First-principles data

rubidium copper bromide RbCuBr2 (I4/mcm) by HSE06 hybrid DFT -> theoretical band-gap energy 3.85 eV
Fe(BF4)F (P4/n) by r2SCAN+U -> theoretical band-gap energy 3.97 eV
Nb4SiN2S (P-6m2) by r2SCAN+rVV10 -> theoretical band-gap energy 0.00 eV
NaHI2 (R-3m) by DFT (PBE) -> theoretical band-gap energy 3.45 eV
SrSnS2 (P41212) by HSE06 hybrid DFT -> theoretical band-gap energy 0.77 eV
NaCN phase III by HSE06 hybrid DFT -> theoretical band-gap energy 6.85 eV
europium magnesium sulfide EuMgS2 (R-3m) by DFT (PBE) -> theoretical band-gap energy 0.00 eV
wurtzite LaN (P63mc) by DFT (PBE) -> theoretical band-gap energy 1.09 eV
cesium silver niobium selenide Cs2AgNbSe4 (I-4) by HSE06 hybrid DFT -> theoretical band-gap energy 1.81 eV
TlPH4I4 (I41/a) by HSE06+D3 -> theoretical band-gap energy 2.09 eV
Ra3As2S8 (C2/c) by DD-RSH-CAM with spin-orbit coupling -> theoretical band-gap energy 3.50 eV
G-phase Mg6Ni16Ge7 by r2SCAN meta-GGA -> theoretical band-gap energy 0.00 eV
lithium silver selenide LiAgSe (P1) by r2SCAN meta-GGA -> theoretical band-gap energy 0.97 eV
vacancy-ordered double perovskite Rb2SnBr6 (Fm-3m) by HSEsol -> theoretical band-gap energy 2.37 eV
Sc-Pt-Ga compound ScPtGa4 (Cmcm) by r2SCAN meta-GGA -> theoretical band-gap energy 0.00 eV
barium strontium bromide BaSr2Br6 (P-31m) by r2SCAN+rVV10 -> theoretical band-gap energy 5.09 eV
beta-CdIn2Se4 (I-4) by HSE06 hybrid DFT -> theoretical band-gap energy 1.85 eV [lab value: band gap = 1.3 eV (β, indirect, absorption edge)]
Na4HgCd2Zn (P-4m2), no spin by r2SCAN meta-GGA -> theoretical band-gap energy 0.00 eV
NaSr2IO6 (P21/c) by r2SCAN meta-GGA -> theoretical band-gap energy 3.59 eV
aluminum chromium sulfide AlCr3S6 (Imm2) by r2SCAN meta-GGA -> theoretical band-gap energy 1.15 eV
praseodymium bromide PrBr3 (P63/m) by r2SCAN+rVV10 (remark: 4f levels left out) -> theoretical band-gap energy 3.86 eV
Mn4RuB2P (I4/mcm) by r2SCAN meta-GGA -> theoretical band-gap energy 0.00 eV
lanthanum nickel selenide La5NiSe4 (R-3m) by r2SCAN+rVV10 -> theoretical band-gap energy 0.00 eV
Sr-Sn compound Sr2Sn (Pnma), start: r²SCAN by GW (G0W0 from r2SCAN) -> theoretical band-gap energy 0.75 eV